First-principles data

Formula	Space group	Case	Method	Result
Al2PdFe	P4/mmm	(110) facet, film thickness 4.1 Å	PBEsol	mean distance to the nearest neighbour 2.461 Å; distance between the film's outermost nuclei 2.490 Å; shortest distance between two atoms 2.439 Å
Sn2Ag2Mg2Sr	R-3m	(10-10) facet, film thickness 5.4 Å	r2SCAN	mean distance to the nearest neighbour 2.928 Å; distance between the film's outermost nuclei 4.152 Å; shortest distance between two atoms 2.799 Å
Al4CuCo3	P4/mmm	(110) facet, film thickness 10.0 Å	r2SCAN	mean distance to the nearest neighbour 2.423 Å; distance between the film's outermost nuclei 8.169 Å; shortest distance between two atoms 2.355 Å
Y4AgAl3	P4/mmm	(110) surface, 5.0 Å film	r2SCAN	mean distance to the nearest neighbour 3.027 Å; distance between the film's outermost nuclei 3.289 Å; shortest distance between two atoms 2.923 Å
Rh4ZrSc5	P4/mmm	(110) facet, film thickness 9.0 Å	r2SCAN	mean distance to the nearest neighbour 2.719 Å; distance between the film's outermost nuclei 6.919 Å; shortest distance between two atoms 2.587 Å
Al2Ga3Y	P-3m1	(11-20) facet, film thickness 9.0 Å	r2SCAN	mean distance to the nearest neighbour 2.699 Å; distance between the film's outermost nuclei 6.981 Å; shortest distance between two atoms 2.557 Å
Si2Te2I	P-1	two-dimensional crystal, 4-layer stack	HSE06+D3	mean distance to the nearest neighbour 2.433 Å; height between the outermost atoms 28.45 Å; mean spacing of the layers 7.718 Å
Pb2SeTe	Pmn21	(010) surface, 12.6 Å film	HSE06	mean distance to the nearest neighbour 2.957 Å; distance between the film's outermost nuclei 9.495 Å; shortest distance between two atoms 2.845 Å